[GGA-PBE] Ga1 P1 (No. 166), biaxial ε∥ = -0.8%, (10-10) plane (remark: doubtful): direction-averaged optical dielectric constant = 12.47, long-wavelength index of refraction (isotropic average) = 3.532 [measured: unstrained Ga1 P1 (F-43m): electronic permittivity 9.1 (optical dielectric constant), refractive index 3.45 (300 K)]
[GGA-PBEsol] LaY2GaO6 (P3m1): formation enthalpy = -3.00 eV atom⁻¹
[GGA-PBE] Au1 F2 H1 (No. 123): mass density = 6.234 g/cm3, avg. NN distance rNN = 1.932 Å, lattice parameter a = 4.256 Å, lattice parameter c = 3.471 Å, mean distance between the gold site and the 2 closest atoms = 1.735 Å
[r2SCAN+rVV10] As1 Co2 (No. 129): net magnetic moment μ = 0.45 μ_B/atom
[PBE0] Ga2PSb (P-4m2), +1.5% biaxial strain in the (001) plane: calculated min. direct gap = 1.545 eV
[GGA-PBE] Br2 Cl1 Cu1 Li2 (No. 156): calculated min. direct gap = 1.806 eV
[r2SCAN+rVV10] Sn3PtSe8 (P-3m1), +1.6% biaxial strain in the (0001) plane, other dimensions held: avg. NN distance rNN = 2.683 Å, min. Sn–1NN distance = 2.727 Å, longest Sn bond length in the first coordination shell = 2.729 Å
[r²SCAN] C1 Cr2 Mo1 N3 Ta1 (No. 156): total DOS at the Fermi energy = 0.376 states/eV per atom
[PET-OMat-S (machine-learned potential)] L12 Fe3Ga, -1.6% [001] uniaxial strain (remark: without LO-TO splitting): maximum zone-center phonon frequency (no LO-TO splitting) = 279 cm^-1
[WC] Co1 Ti1 (No. 221), under 4 GPa (remark: doubtful): density of states N(E) averaged over approximately EF ± 0.2 eV = 1.110 states/eV per atom, near-EF spin polarization = 8.78 %, maximum spin magnetic moment on a single atom = 0.658 μ_B
[GGA-PBEsol] Mg3 P1 Sb1 (No. 156), under 6 GPa (remark: doubtful): static dielectric constant κ = 20.0
[HSE06] antifluorite K2Te, under 4 GPa: calculated min. direct gap = 3.475 eV
[PET-OMAD-S (machine-learned potential)] BaHfO2F2 (R3m), at 1.5 GPa: average volume per atom = 14.1 Å³/atom
[PBE+rVV10L] C1 Ga1 Sc3 (No. 221): average volume per atom = 17.9 Å³/atom
[PBEsol+U] Ni1 O4 W1 (No. 13): net magnetic moment μ = 0.33 μ_B/atom
[GGA-PBE] ScZr3Si4 (Imm2), +3% biaxial strain in the (001) plane, other dimensions held: calculated electronic band gap = 0.00 eV